{"compound": "Ag", "space_group": "R-3m", "system": "(0001) surface, 21.3 Å film", "method": "DFT (r2SCAN)", "density of states within about 0.2 eV of the Fermi energy [states/eV per atom]": 0.281}
{"compound": "LuCoTeSe", "space_group": "No. 156", "system": "(11-20) surface plane, 3.7 Å film", "method": "revPBE", "density of states within about 0.2 eV of the Fermi energy [states/eV per atom]": 1.079}
{"compound": "CuTe (copper telluride)", "space_group": "No. 225", "system": "(110) surface plane, 3.8 Å film", "method": "DFT-PBE", "density of states within about 0.2 eV of the Fermi energy [states/eV per atom]": 1.101}
{"compound": "La₃ScIn₂ intermetallic", "space_group": "No. 164", "system": "(10-10) surface plane, 9.6 Å film", "method": "DFT-PBE", "density of states within about 0.2 eV of the Fermi energy [states/eV per atom]": 1.161}
{"compound": "Si₃CGe₂", "space_group": "No. 119", "method": "DFT-PBE", "remark": "doubtful", "density of states within about 0.2 eV of the Fermi energy [states/eV per atom]": 0.076}
{"compound": "HfZrSe₂Te₂", "space_group": "No. 12", "system": "two-dimensional structure, 2 layers", "method": "DFT-PBE", "density of states within about 0.2 eV of the Fermi energy [states/eV per atom]": 0.191}
{"compound": "TiRhCoAl intermetallic", "space_group": "No. 99", "method": "DFT-PBEsol", "density of states within about 0.2 eV of the Fermi energy [states/eV per atom]": 0.628, "average electron speed at the Fermi level [10⁵ m/s]": 2.689}
{"compound": "Pt₂Pd₃ intermetallic", "space_group": "No. 12", "system": "(100) surface plane, 4.0 Å film", "method": "WC", "density of states within about 0.2 eV of the Fermi energy [states/eV per atom]": 1.865}
{"compound": "MgZr intermetallic", "space_group": "No. 166", "method": "WC", "density of states within about 0.2 eV of the Fermi energy [states/eV per atom]": 0.607, "average electron speed at the Fermi level [10⁵ m/s]": 4.254}
{"compound": "MgTiCu₂ intermetallic", "space_group": "No. 123", "system": "(110) surface plane, 4.4 Å film", "method": "DFT-PBE", "density of states within about 0.2 eV of the Fermi energy [states/eV per atom]": 0.811, "max. atomic spin moment ms [μ_B]": 0.001}
{"compound": "Ti₃O₅ (titanium oxide)", "system": "thin film exposing the (001) face, about 10 Å thick", "method": "DFT-PBEsol", "density of states within about 0.2 eV of the Fermi energy [states/eV per atom]": 0.474, "max. atomic spin moment ms [μ_B]": 0.000}
{"compound": "HfZrN (hafnium zirconium nitride)", "space_group": "No. 31", "system": "(100) surface plane, 6.5 Å film", "method": "DFT (r2SCAN)", "density of states within about 0.2 eV of the Fermi energy [states/eV per atom]": 0.799}